Calculated properties

When the (11$\bar{2}$0) face of Al$_{2}$AsSb (R3m, rhombohedral) (film thickness 6.3 Å) is calculated with SCAN, the electron affinity is 5.03 eV.